First-principles data

1. monoclinic HfO2 (P21/c), interstitial Ti, charge +3, spin 1/2, about C1 symmetry, nucleus: Ti with 6 O at 1.89 to 2.67 Å and 2 Hf at 2.57 to 2.69 Å, part of the defect and with the most spin: r2SCAN on HSE06 geometries (remark: transition-metal guests' couplings missed their lab check; the orbital term is left out, and may be large; in a test radical the isotropic part was over 25% off the all-electron value) ⁴⁷Ti anisotropic hyperfine coupling b (A∥ = a + 2b) 9.72 MHz